First-principles data

When ZnCu₂SiS₄ (space group Pmn2₁) is calculated with DFT (r2SCAN), the net spin moment is 0.00 μ_B/atom.
When VAgCaO₄ (space group Pnma) is calculated with DD-r²SCANH with spin-orbit coupling, the theoretical band gap is 4.71 eV.